Computed values

When an O atom (neighbours Zn at 2.00 Å (which has 4 O), Zn at 2.15 Å (3 O), In at 2.15 Å (5 O), In at 2.25 Å (5 O); 2.05 Å from the defect) at an O vacancy holding one H (charge -1; as H on metal; the missing O was bonded to 2 In and 1 Zn; nearest metals In at 2.0 Å, In at 2.1 Å, Zn at 2.7 Å, Zn at 3.5 Å and In at 3.6 Å) in a-InGaZnO4 (low density, 5.53 g/cc) is calculated with HSE06 on r2SCAN geometries (remark: such values missed their lab check; a learned potential made the glass; it may ionize in a larger cell; metals trap two of the electrons, and in HSE06 such forms are almost never as stable as charge +1), the quadrupole coupling C_Q of ¹⁷O is -3.31 MHz and the field-gradient asymmetry η is 0.28.